Formula; Symmetry; Case; Functional; Remark; Result
Cu4O2SeS; P2; -2.25% biaxial strain in the (001) plane; PBEsol; -; "density of states within about 0.2 eV of the Fermi level 0.424 states/eV per atom; energy relative to the unstrained cell 5.705 meV/atom"
PtTe; R-3m; +2% biaxial strain in the (0001) plane; LDA; -; "density of states within about 0.2 eV of the Fermi level 0.504 states/eV per atom; mean Fermi velocity 7.707 10⁵ m/s; energy relative to the unstrained cell 8.720 meV/atom; mean in-plane stress, positive in tension 3.145 GPa"
CoNiW2; Fm-3m; at 6 GPa; PBEsol; doubtful; "density of states within about 0.2 eV of the Fermi level 1.514 states/eV per atom; mean Fermi velocity 2.936 10⁵ m/s"
CoCuNi2; C2/m; -; PBEsol; -; "density of states within about 0.2 eV of the Fermi level 1.067 states/eV per atom; mean Fermi velocity 2.586 10⁵ m/s; spin polarisation near the Fermi level -67.75 %; largest spin moment on one atom 1.658 μB"
MoS4V; P-6m2; +1% biaxial strain in the (0001) plane; LDA (VWN); -; "density of states within about 0.2 eV of the Fermi level 0.526 states/eV per atom; largest spin moment on one atom 0.000 μB"
Co2NiSi6; I4/mmm; -2.4% biaxial strain in the (001) plane; PBE; -; "density of states within about 0.2 eV of the Fermi level 0.258 states/eV per atom; energy relative to the unstrained cell 9.800 meV/atom; mean in-plane stress, positive in tension -5.235 GPa"
MnP2GeTe6; -; sheet; PBE; -; "density of states within about 0.2 eV of the Fermi level 0.535 states/eV per atom; spin polarisation near the Fermi level -26.77 %; largest spin moment on one atom 1.375 μB"
GeO6PbSr2; P4/mmm; on the lattice of Sr2PbSnO6; revPBE; doubtful; density of states within about 0.2 eV of the Fermi level 0.168 states/eV per atom